| formula | case | method | remark | quadrupole coupling C_Q of ⁷¹Ga [MHz] | field-gradient asymmetry η |
|---|---|---|---|---|---|
| low-density a-InGaZnO4 (ρ = 5.24 g/cm³) | Ga atom (bonded to 4 O; 3.68 Å from the defect) at an O vacancy holding one H (charge -1; as H on metal; the missing O was bonded to 1 In, 1 Ga and 1 Zn; nearest metals Zn at 1.6 Å, Ga at 2.1 Å, In at 2.7 Å, In at 3.6 Å and In at 3.7 Å) | DFT (r2SCAN) | such values missed their lab check; a learned potential made the glass; metals trap two of the electrons, and in HSE06 such forms are almost never as stable as charge +1; includes a lasting rearrangement of the glass | 13.6 | 0.58 |